{"formula": "MgNi₅", "sg": "P6̄2m", "xc": "DFT (PBEsol)", "computed electronic band gap [eV]": 0.00}